Computed values

MS2 run on Ti₃PtSi₄ [Pm, No. 6] finished: near-Fermi-level density of states (DOS, window half-width ≈ 0.2 eV) = 0.577 states/eV per atom
PBE run on IrOS [Cmmm, No. 65] finished: near-Fermi-level density of states (DOS, window half-width ≈ 0.2 eV) = 0.574 states/eV per atom
r2SCAN run on AlB2-type NbB2 [P6/mmm], +1% uniaxial strain along [0001] finished: near-Fermi-level density of states (DOS, window half-width ≈ 0.2 eV) = 0.337 states/eV per atom, avg. Fermi velocity v_F = 8.524 10⁵ m/s, E(ε) − E(0) = 1.052 meV atom⁻¹, applied uniaxial stress (σ > 0 for tension) = 3.524 GPa
WC run on C15 LaNi2 [Fd-3m], -1.5% biaxial strain in the (001) plane finished: near-Fermi-level density of states (DOS, window half-width ≈ 0.2 eV) = 0.574 states/eV per atom
LDA run on Ag₃Cu₃Al₂ [Pm, No. 6], cell parameters taken from Ag₃Cu₃Sn₂ finished: near-Fermi-level density of states (DOS, window half-width ≈ 0.2 eV) = 0.312 states/eV per atom
LDA run on NiCuAl₂ [R3m, No. 160] finished: near-Fermi-level density of states (DOS, window half-width ≈ 0.2 eV) = 0.465 states/eV per atom, avg. Fermi velocity v_F = 5.201 10⁵ m/s
PBEsol run on SrMg [Pm3̄m, No. 221], cell parameters taken from SrCd finished: near-Fermi-level density of states (DOS, window half-width ≈ 0.2 eV) = 0.785 states/eV per atom, avg. Fermi velocity v_F = 4.808 10⁵ m/s
r2SCAN run on Hf4WSi5 [R-3m], at 6 GPa finished: near-Fermi-level density of states (DOS, window half-width ≈ 0.2 eV) = 0.226 states/eV per atom
revPBE run on Au₂CuInSn [P3m1, No. 156], -3% equibiaxial strain in (112̄0) finished: near-Fermi-level density of states (DOS, window half-width ≈ 0.2 eV) = 0.290 states/eV per atom
PBE run on MgGa₂As₂ [R3̄m, No. 166] finished: near-Fermi-level density of states (DOS, window half-width ≈ 0.2 eV) = 0.095 states/eV per atom, arithmetic mean of the Voigt and Reuss shear moduli = 31.92 GPa, Young's modulus (Voigt–Reuss–Hill average) = 80.47 GPa, elastic stiffness constant C11 = 106.5 GPa, elastic stiffness constant C12 = 32.57 GPa, elastic stiffness constant C13 = 29.65 GPa
PBEsol run on PtPdNi₂Ge₄ [Pm, No. 6] finished: near-Fermi-level density of states (DOS, window half-width ≈ 0.2 eV) = 0.282 states/eV per atom
PBE run on rock salt vanadium mononitride finished: near-Fermi-level density of states (DOS, window half-width ≈ 0.2 eV) = 0.850 states/eV per atom, avg. Fermi velocity v_F = 4.276 10⁵ m/s